Computed values

r²SCAN+rVV10 gives a single Re adatom on freestanding graphene with a trivacancy (V3) (remark: this method missed its lab check) a formation energy at the most stable site, referenced to bulk Re of -1.49 eV, a transition-state energy for passing through the sheet, relative to bulk Re of -1.23 eV, a lowest-energy-site energy with respect to an adatom on the pristine monolayer of -9.29 eV and a transition-state energy for passing through the sheet, relative to an adatom on the pristine sheet of -9.03 eV. r²SCAN+rVV10 predicts that one Re atom on suspended single-layer 1H-MoS2 containing one Mo vacancy (remark: this method missed its lab check) has a formation energy at the most stable site, referenced to bulk Re of -5.52 eV and a lowest-energy-site energy with respect to an adatom on the pristine monolayer of -11.79 eV.